Computed values

According to PET-MAD-S 1.6 (machine-learned potential), PbCdSeTe (space group R3m) has a c44 of 18.10 GPa, a ν (Hill average) of 0.333, a polycrystalline longitudinal sound velocity of 3.059 km s⁻¹, a transverse elastic wave velocity in the polycrystal of 1.532 km s⁻¹ and a θ_D from the mean sound velocity of 167.1 K.

According to PBEsol, a neutral nickel vacancy (site 1 of 2) in D0a NbNi₃ (32-atom cell) has an average outward relaxation of the first-neighbor shell around the defect of -0.019 Å and a max. displacement of host atoms of 0.068 Å.

According to PBE, the (010) surface of BiSb (space group P21/m) (6.7 Å film) has a VBM depth below vacuum of 4.5 eV.

According to MACE-MPA-0 (machine-learned potential), a neutral oxygen interstitial in ferroelectric lithium niobate (space group R3c) (40-atom cell, from the pure elements) has an E_form of 1.4 eV.

At the PBE level, a (112̄0) surface slab of MnSb (manganese antimonide) (about 8 Å thick, with Ni for the outermost Mn) shows a magnetization M of 0.6 μB/atom.

At the revTPSS level, Sb substituting for Sn (next to 4 S and 2 Te) in Sn2S3Te (space group Ima2) (1 in 8) (remark: doubtful) shows a total spin moment m_s of the cell of 0.041 Bohr magnetons and a largest on-site spin moment of 0.010 Bohr magnetons.

According to PBEsol, HfZrCN (space group R3m) has an electronic DOS in a window of about ±0.4 eV centered on the Fermi energy of 0.243 states/eV per atom.

According to MACE-MPA-0 (machine-learned potential), Hf2Ni2Al (space group P4/mbm) has a V/N of 16 Å³ per atom.

According to PBEsol, the Mg₂Zn₂STe₃ (010) surface (space group Cm) (6.4 Å film) has a calculated band gap of 1.9 eV.

At the PBEsol level, Hf₃TaWC₅ (space group Imm2) shows an electronic DOS in a window of about ±0.4 eV centered on the Fermi energy of 0.293 states/eV per atom and a formation energy referenced to the Immm phases of Ta₄WC₅ and Hf₄WC₅ of -7.461 meV/atom.

According to PBEsol, Sc₂AlInO₆ (space group Cm) (remark: doubtful: it includes the strain energy of another functional's geometry) has a formation energy referenced to the C2/m phases of ScAlO₃ and ScInO₃ of 45.87 meV/atom.

At the rVV10 level, a freestanding sheet of Ge₂MoSiO₆ shows a magnetization M of 0.2 μB/atom.

According to LDA, a freestanding sheet of InTe (indium monotelluride) (space group P6₃/mmc) (2 layers) has a cleavage energy of 0.2 J/m2.

At the HSE06@PBE level, the (11-20) surface of B2NP (space group P3m1) (4.3 Å film) shows a calculated band gap of 1.0 eV.

According to PBEsol, a (001) surface slab of ZrO₂ (zirconium dioxide) (about 8 Å thick, with Se for the outermost O) has a mean NN distance of 2.167 Å, a thickness d from the bottommost to the topmost atom of 8.523 Å and a separation between a replacement atom and the closest atom in the rest of the thin film of 2.551 Å.

At the r2SCAN level, KCuNb2O6 (space group R32) shows an electron effective mass of 0.50 m0.

According to RPBE, a neutral nitrogen vacancy (site 3 of 4) in GeSi₂N₄ (space group R3m) (28-atom cell, from the pure elements) (remark: doubtful: it includes the strain energy of another functional's geometry) has an E_form of 3.9 eV.

According to PBEsol, CdInGaSe₄ (space group I4̄) (remark: doubtful) has an average electronic part of the relative permittivity of 8.250 and a long-wavelength index of refraction (isotropic average) of 2.872.

At the HSE06 level, a freestanding sheet of PbO (lead(II) oxide) (space group P4/nmm) (4 layers) shows an electron affinity χ of 2.4 eV.

According to r2SCAN, Ca₃SiN (space group Pm3̄m) has a calculated band gap of 0.0 eV.

At the PBEsol+D3(BJ) level, a freestanding sheet of Sn₂SSe₂Te (space group Pm) (1 layer) (remark: doubtful) shows a VBM depth below vacuum of 5.4 eV.

At the r2SCAN level, HfTiO4 (space group I41/a) (remark: doubtful: it includes the strain energy of another functional's geometry) shows a formation energy referenced to the P42/nmc phases of HfO₂ and TiO₂ of -62.11 meV/atom.

At the EAM (force field) level, AgPb (space group Pm3̄m) (remark: without LO-TO splitting) shows an ω_max(Γ) of 105 cm-1.

At the PBE level, the Li₂TaNbO₆ (112̄0) surface (space group R3̄) (5.2 Å film) (remark: doubtful: the cells may differ in a second way, such as a distortion that only some of them made, so their differences needn't come from the stated change) shows a calculated band gap of 3.7 eV.